Computed values

Task: estimate the G₀W₀@r2SCAN result for hexagonal MoSe2 (P6_3/mmc).
Answer: onset energy of fast electron-initiated impact ionization (G0W0) 3.8 eV, calculated G0W0 band gap used for the impact ionization rates 1.06 eV, G0W0 onset of fast hole-initiated impact ionisation 4.0 eV and electron lifetime τ(Ec + 15 eV) from G_0W_0 0.54 fs
Experimentally, it has a band gap of 1.1 eV (layer-type).

Task: estimate the G₀W₀@r2SCAN result for monoclinic SrGa2P2 (P2/m).
Answer: onset energy of fast electron-initiated impact ionization (G0W0) 4.7 eV, G0W0 onset of fast hole-initiated impact ionisation 5.0 eV, electron lifetime τ(Ec + 15 eV) from G_0W_0 0.43 fs and calculated G0W0 band gap used for the impact ionization rates 1.25 eV

Task: estimate the G₀W₀@r2SCAN result for Ba6Sn2NBr (R-3).
Answer: onset energy of fast electron-initiated impact ionization (G0W0) 2.1 eV, calculated G0W0 band gap used for the impact ionization rates 0.89 eV, G0W0 onset of fast hole-initiated impact ionisation 5.7 eV and electron lifetime τ(Ec + 15 eV) from G_0W_0 0.33 fs

Task: estimate the G₀W₀@r2SCAN result for orthorhombic Ag5Ta3F20 (Cmm2).
Answer: onset energy of fast electron-initiated impact ionization (G0W0) 10.1 eV, electron lifetime τ(Ec + 15 eV) from G_0W_0 2.74 fs and calculated G0W0 band gap used for the impact ionization rates 4.86 eV

Q: What does G₀W₀@r2SCAN give for hexagonal ZrI2 (P6_3/mmc)?
A: The onset energy of fast electron-initiated impact ionization (G0W0) is 2.4 eV, the G0W0 onset of fast hole-initiated impact ionisation is 4.5 eV, the electron lifetime τ(Ec + 15 eV) from G_0W_0 is 0.46 fs and the calculated G0W0 band gap used for the impact ionization rates is 0.95 eV.
Experiment gives ZrI2 (α (β-MoTe2 type), P21/m) a band gap of 0.1 eV (approximate, electrical).